Computed values

* a parallel bilayer of WS2 sliding from AbA BcB to AbA CaC stacking, at -2% biaxial strain, sites lettered from the bottom, anions in capitals: optB86b-vdW (remark: not checked against measurements; sensitive to the choice of valence shells) shear domain wall energy (Frenkel-Kontorova model) 1.003 eV/nm, tensile domain-wall energy per unit length in the FK model 1.590 eV/nm, domain wall (DW) width (tensile type, Frenkel-Kontorova estimate) 7.42 nm
* rutile cell of 8 TiO$_2$ formula units in which tin replaces 1 of the titanium atoms, commensurately strained (110) thin film on SnO$_2$, film space group Cm, ideal rutile frame with b ≥ a: PBEsol on r2SCAN+rVV10 geometries (remark: not checked against measurements) mean Z*$_{aa}$(Ti) 5.57 e, mean Born effective charge Z*$_{bb}$ of Ti 5.57 e, average Born effective charge of Ti along the c axis 6.23 e, mean Z*$_{aa}$(Sn) 4.82 e, mean Born effective charge Z*$_{bb}$ of Sn 4.82 e, average Born effective charge of Sn along the c axis 5.18 e
* InGaZnO$_4$ in the amorphous phase, Zn atom (neighbours O at 1.91, 1.98 and 2.01 Å; H at 1.74 Å; nearest metal Ga at 2.91 Å; 1.74 Å from the defect) at an O vacancy holding two H (charge +2; as one H on metal and a hydroxyl; the missing O was bonded to 2 In, 1 Ga and 1 Zn; nearest metals In at 2.0 Å, Zn at 2.1 Å, Ga at 2.3 Å, In at 2.8 Å and Zn at 3.2 Å): DFT (r2SCAN) (remark: not checked against measurements; a learned potential made the glass; without the cell's charged background, about 0.2 eV higher per unit of positive charge; with the core hole its sign may differ) Zn 1s BE shift (initial state only) vs. mean Zn BE of the defect-free film 0.89 eV, initial-state ΔBE(Zn 1s) vs. the same atom without the defect 0.80 eV
* CCCCC/Al$_3$Sc(111) with mixed Al/Sc termination: r2SCAN+rVV10//rev-vdW-DF2 (remark: the same calculation in rev-vdW-DF2 missed its lab check) E$_f$ (vs. CH$_4$(g), H$_2$(g)) 9.32 eV
* the reaction C2H5* → C2H4* + H* on Mo(111): optB88-vdW//rev-vdW-DF2 (remark: not checked against measurements) reaction energy E$_{rxn}$, non-interacting separate adsorbates -0.33 eV
* polar orthorhombic (Pca21) HfO2 with Sr on 3.12% of the cation sites and compensating vacancies on 1.56% of the O sites, (001) film at -3% biaxial strain, one quasi-random Hf31SrO63 cell, lowest unconstrained path found for polarization reversal in 32 formula units: r2SCAN+rVV10 transition-state volume per cation 32.32 Å3, calculated E$_g$ (at the transition state) 4.61 eV
* otherwise H-passivated (110) surface of Si, loss peak (mostly the Si-H stretch of SiH2 bonded to Cl and Ge) in the infrared difference spectrum (after less before, reacting groups only, field normal to the surface, 20 cm-1 line width) of the step SiH2Cl* → SiH* + HCl(g) (at two bonded surface atoms (Ge-SiH2Cl and Ge-H)), 1.3 nm² per periodic cell: r2SCAN+rVV10 (remark: the product may have lower forms) harmonic wavenumber 2209 cm⁻¹
* the gas-phase ion-pair formation e⁻ + B(SiH3) → B⁺ + SiH3⁻ + e⁻: CCSD(T)//ωB97X-D3(BJ) (remark: not checked against measurements; a structure keeps a stray imaginary mode) reaction threshold energy from thermochemistry at 0 K 9.38 eV
* electron-impact ion-pair formation from gas-phase AlOBr giving AlBr⁺ and O⁻: CCSD(T)//ωB97X-D3(BJ) (remark: not checked against measurements) reaction threshold energy from thermochemistry at 0 K 12.05 eV
* bare Ru(0001) slab, Ge atom (in ClGe; bonded to Cl, and to 3 Ru of the surface) of reacted GeCl4 (split into ClGe (on Ru) and 3 × Cl (on Ru)), at a coverage of 0.99/nm²: r2SCAN+rVV10 (remark: other products may be lower) d(Ge–Cl) 2.15 Å, distance from Ge to the nearest surface Ru atom 2.43 Å, maximum bond length r$_{max}$(Ge–Ru_surf) 2.46 Å, height above the topmost non-hydrogen atom of the adsorbate-free surface 1.9 Å
* 4H-silicon carbide, N$_\text{i}$–O$_\text{i}$ center, 4H polytype, charge -1, Cs symmetry, local vibrational mode: the highest of 5, mainly a stretch of C-N: DFT (r2SCAN) harmonic wavenumber 1271 cm⁻¹, harmonic vibrational frequency with the defect's ¹⁴N replaced by ¹⁵N 1244 cm⁻¹, harmonic vibrational frequency with carbon-13 substituted for carbon-12 at a neighbouring site 1.42 Å from the defect's nitrogen atom 1256 cm⁻¹
* the aqueous oxidation of the Si-H bond of Si(SiH3)(CH3)(OH)-H (a cluster model of silicon with carbon) by peracetic acid, 3 further explicit waters, etchant at 1 mol/L, multistep oxidation: r2SCAN-D4/SMD//B3LYP-D4 (remark: this method missed its lab check) Gibbs free energy of association of the separated reactants into the reactant complex at 25 °C 17.5 kJ/mol, relative Gibbs energy of TS1 (Si-O formation, 25 °C, separated reactants taken as zero) 87.7 kJ/mol, relative Gibbs energy of the intermediate adduct (25 °C, separated reactants taken as zero) 72.2 kJ/mol, ΔG(isolated reactants → TS2) at 25 °C (H-O forms while Si-H and O-O break in TS2) 69.0 kJ/mol, G(product complex) − G(separated reactants) at 25 °C -431.4 kJ/mol
* a-In–Ga–Zn–O with cation ratio In:Ga:Zn = 3:2:1, Ga atom (bonded to 4 O at 1.79 to 1.86 Å), undefected host, quenched structure no. 2: HSE06 on r2SCAN geometries (remark: such values missed their lab check; a learned potential made the glass; the sign means little, as η is near 1) C_Q (e²qQ/h) of ⁷¹Ga 13.9 MHz
* hexagonal Zn (zinc) (space group P6$_3$/mmc, no. 194), slip by 1/3[-1-123] on (11-22): DFT (r2SCAN) magnitude of the slip vector 5.575 Å
* dissociation of adsorbed SiBr$_3$Cl into SiBr$_2$Cl* and Br* on Si-terminated t-MoSi$_2$(112) (tetragonal): harmonic transition-state theory on r2SCAN+rVV10//rev-vdW-DF2 (remark: the same calculation in rev-vdW-DF2 missed its lab check on barriers) log10 of the rate constant of the forward reaction in s⁻¹ at 200 °C 7.0, log10 of the rate constant of the forward reaction in s⁻¹ at 300 °C 8.0, log10 of the rate constant of the forward reaction in s⁻¹ at 400 °C 8.6, log₁₀(k_−1/s⁻¹), reverse step, per site with θ = 1 for each reacting adsorbate, T = 300 °C -7.0, log10 of the reactive sticking probability at 300 °C -4.6
* CoAl (space group Pm-3m), S migration by the interstitial mechanism, under 1 bar each of H2S and H2, as if the solution stayed dilute and no compound formed: r2SCAN + harmonic transition-state theory (remark: not checked against measurements; run without spin, though r2SCAN would give the crystal moments; the small cell strains the interstitial, raising its energy; the small cell strains the saddle, raising its energy) log₁₀[Φ/(atoms m⁻¹ s⁻¹)] at 100 °C -71.8, log₁₀[Φ/(atoms m⁻¹ s⁻¹)] at 400 °C -31.0, log₁₀[Φ/(atoms m⁻¹ s⁻¹)] at 800 °C -11.9
* OH⁻ formation from RhCl(OH) by gas-phase DEA with loss of neutral RhCl: r2SCAN-D4//ωB97X-D3(BJ) (remark: not checked against measurements) reaction threshold energy from thermochemistry at 0 K 1.59 eV
* β-Si3N4 (space group P63/m), B on Si's site, charge -1, Cs symmetry, local vibrational mode: the highest of 3, mostly of atoms other than the defect's B, in a phonon gap: HSE06 at r2SCAN's lattice (remark: its lab check passed, but had no case like this) harmonic wavenumber 818 cm⁻¹
* amorphous SiO2 with 4.1 OH per nm², band of the Si-O stretch of OH bonded to Si (mixed with the motion of the slab's own bonds; the higher in wavenumber of 2 such; one mode per cell) at the reacting site before the step O-H* + Si(nPr)Cl3 → O-Si(nPr)Cl2* + HCl, 1.5 nm² cell: DFT (PBEsol) (remark: such values missed their lab check in r2SCAN+rVV10; one small patch, and a learned potential made the glass) harmonic wavenumber 944 cm⁻¹
* O-deficient t-Hf$_{0.75}$Zr$_{0.25}$O$_2$ (P42/nmc) with 1.56% of O sites vacant and uncompensated, zero stress, one Hf$_{24}$Zr$_8$O$_{63}$ special quasirandom structure (SQS): HSE06 on r2SCAN+rVV10 geometries (remark: not checked against measurements) highest occupied electronic level measured from that of the polar Pca2_1 structure, with energies lined up at the anions 0.18 eV, conduction band edge relative to that of the polar Pca21 phase, with levels aligned at the anions 0.05 eV
* bare bixbyite In2O3(111), reaction HfCl4 → HfCl3* + Cl* (dissociative adsorption), in-plane supercell area 1.78 nm²: ωB97M-V//r2SCAN+rVV10 (remark: r2SCAN+rVV10 missed its lab check on barriers; a lower path may exist; other bonds change too) E$_a$ (relative to the path's starting point) 0.23 eV, relative energy of the transition state (zero = separated reactants) -2.79 eV, ΔE‡_rev 0.21 eV
* bare RuAl(110), O atom (bonded to H and C, and to Al of the surface; donating an H bond to O) of intact adsorbed acetylacetone (enol), coverage 1.00 per nm²: RPBE ΔSCF on r2SCAN+rVV10 geometries (remark: its lab check passed, but had no case like this) binding energy of the O 1s photoemission line (zero at the Fermi level, calibrated using one measured line) 532.52 eV
* gas-phase reaction NH3 + SiH(OSiH3)3 → H2 + Si(NH2)(OSiH3)3, second reactant: a molecular model of a hydride; surface modeled: silica: PW6B95-D3(BJ)//ωB97X-D3(BJ) (remark: not checked against measurements) ΔH‡(298 K) relative to separated reactants on the singlet surface 136.6 kJ/mol
* the gas-phase dissociative ionization e⁻ + Hf(NMe2)2 → Hf(NMe2)⁺ + NMe2 + 2 e⁻: PBE0-D3(BJ)//ωB97X-D3(BJ) (remark: not checked against measurements) reaction threshold energy from thermochemistry at 0 K 9.71 eV
* adlayer of chd on Ir(111), 1.03 nm² cell, chd: 1,3-cyclohexadiene: rev-vdW-DF2 Φ(θ = 1.0 nm⁻²) 4.64 eV, mean Bader partial charge summed over each adsorbate, at 1.0 adsorbates per square nanometer -0.08 e, Φ(θ = 1.9 nm⁻²) 4.14 eV, mean Bader partial charge summed over each adsorbate, at 1.9 adsorbates per square nanometer -0.19 e, Φ(θ = 2.9 nm⁻²) 3.84 eV, mean Bader partial charge summed over each adsorbate, at 2.9 adsorbates per square nanometer -0.26 e
* dissociative ionization of gaseous GeHFCl into GeHF + Cl⁺ + 2 e⁻ by electron impact: r2SCAN-D4//ωB97X-D3(BJ) (remark: not checked against measurements) reaction threshold energy from thermochemistry at 0 K 15.84 eV
* CH$_3$C(CH)NH$_2$(ads) → CH$_3$C(CH)NH(ads) + H(ads) on NiAl(110) with mixed Al/Ni termination: rev-vdW-DF2 (remark: not checked against measurements) reaction energy E$_{rxn}$, non-interacting separate adsorbates -0.33 eV
* cubic HfN (hafnium mononitride) (space group Fm$\bar{3}$m, no. 225), Ni$_\text{Hf}$ defect, chemical-potential range limited by precipitation of the pure elements or by vacancies forming spontaneously, without other compounds as competing phases: PBEsol on r2SCAN geometries (remark: not checked against measurements) dissolution energy of Ni from bulk Ni (Hf-rich) 3.03 eV, dissolution energy of Ni from bulk Ni (N-rich) 1.13 eV
* isolated Rh adatom on Rh(111) with 0.25 ML of Cu substituted into the surface layer: transition-state theory on r2SCAN+rVV10 with PBEsol's prefactor (remark: not checked against measurements; the slab's magnetism may be an artefact; the added element's arrangement is assumed) single-path hopping rate in the most favourable direction at 25 °C 2e+09 s⁻¹, single-path hopping rate in the most favourable direction at 100 °C 8e+09 s⁻¹, single-path hopping rate in the most favourable direction at 250 °C 3.9e+10 s⁻¹, single-path hopping rate in the most favourable direction at 400 °C 9.5e+10 s⁻¹
* amorphous In-Ga-Zn oxide (In:Ga:Zn = 1:1:2), O atom (bonded to 1 Ga and 2 Zn at 1.84 to 1.94 Å) (the higher in coupling of 2 such), defect-free, quenched sample 6: DFT (r2SCAN) (remark: such values missed their lab check; a learned potential made the glass) oxygen-17 quadrupolar coupling C_Q 5.44 MHz, EFG asymmetry parameter η 0.30
* Cd + Ta system (two neutral atoms in free space), lowest state found, E(AB) − E(A) − E(B): scalar-relativistic LDA (remark: not checked against measurements) two-body interaction energy at 0.9 Å separation 410.6 eV, two-body interaction energy at 1 Å separation 253.8 eV
* reaction 3 MoI4(g) + 1/2 Si2Cl6(g) + 3/2 H2(g) → Mo3Si(s) + 6 I2(g) + 3 HCl(g): RPBE//rev-vdW-DF2 (remark: this method missed its lab check, putting depositions too far uphill) reaction energy (electronic) 4.59 eV, reaction free energy at 200 °C with each gas at 1 bar 2.40 eV, reaction free energy at 300 °C with each gas at 1 bar 1.97 eV, reaction free energy at 400 °C with each gas at 1 bar 1.55 eV